Calculations on LaAs$_{5}$ in No. 11 with DFT-r2SCAN yield an electron effective mass along the b axis of 0.34 m₀, a m$_{e}$* at 10° from the ab-plane normal of 0.36 m₀ and an electron effective mass at 10° from the a axis of 3.6 m₀.
Calculations on C6H4Au2Cl6N2S2 in C2/c with r²SCAN+rVV10 yield a m$_{h}$* at 15° from [101] of 3.3 m₀, a m$_{h}$* at 23° from [10$\bar{1}$] of 10 m₀ and a b-axis hole mass m$_{h}$,b of 39 m₀.
With DFT-r2SCAN, we obtain for MgZnS2 in Pmn21 a volume per atom of 21 Å3/atom.
With DFT-r2SCAN, we obtain for Au$_{2}$ZnSn in No. 11 a ⟨V$_{Bader}$⟩(Au) of 22.1 Å^3, a ⟨V$_{Bader}$⟩(Zn) of 12.5 Å^3 and a ⟨V$_{Bader}$⟩(Sn) of 20.3 Å^3.
With DFT-HSE06, we obtain for C$_{6}$H$_{4}$O$_{2}$NBr in No. 2 a calculated E$_{g}$ of 3.3 eV.
With DFT-r2SCAN, we obtain for TiW$_{3}$N$_{4}$ in No. 221 an ε$_{2}$ at 3 eV excluding the intraband (Drude) term of 3.4 and an ε$_{2}$ at 5 eV excluding the intraband (Drude) term of 4.1.
With r²SCAN+rVV10, we obtain for Ba$_{3}$Ag$_{2}$P$_{4}$ in No. 12 a real part ε$_{1}$ of the complex permittivity for 633 nm light of 6.7 and an ε$_{2}$ at 633 nm of 7.6.
With r²SCAN+U, we obtain for Mo2O2(PO4)(P2O7) in P-1 a molybdenum 4d occupation number per atom of 3.4, a mean energy of the filled molybdenum 4d states measured from the valence band edge of -5.36 eV, a phosphorus 3p occupation number per atom of 1.0, a mean energy of the filled phosphorus 3p states measured from the valence band edge of -6.66 eV, an oxygen 2p occupation number per atom of 4.9 and a mean energy of the filled oxygen 2p states measured from the valence band edge of -4.26 eV.